First-principles data

r2SCAN predicts that a film, in (110) orientation, of cesium sodium titanium chloride Cs₂NaTiCl₆ (~11 Å thick, outermost Cl replaced by I) has a conduction band minimum below the vacuum level of 4.6 eV. vdW-DF-C09 gives a (100) slab of mercury thallium sulfide HgTl₄S₂ (P1̄, No. 2) (3.9 Å thin film) a conduction band minimum below the vacuum level of 3.1 eV. HSE12 predicts that a (111) film of Cs2ThI6 (about 14 Å thick (on the ordered crystal's own axes), with Br for the outermost I) has a conduction band minimum below the vacuum level of 1.9 eV. HSE12 predicts that an isolated sheet of hafnium selenide HfSe₂ (R3̄m, No. 166) (4 monolayers) has a conduction band minimum below the vacuum level of 4.9 eV. r2SCAN gives a film, in (010) orientation, of LaPTe (~8 Å thick, indexed on the ordered crystal's axes, outermost Te replaced by Se) a conduction band minimum below the vacuum level of 4.1 eV. r2SCAN+rVV10 gives a (010) slab of yttrium copper oxide YCuO₃ (Pbcm, No. 57) (18.2 Å thin film) a conduction band minimum below the vacuum level of 4.9 eV. PBEsol gives CdSiP₂ chalcopyrite(110) surface (14.0 Å thin film) a conduction band minimum below the vacuum level of 4.4 eV. r2SCAN+SOC gives the (110) surface of BaAg3Sb2 (C2/m) (4.4 Å film) a conduction band minimum below the vacuum level of 3.1 eV.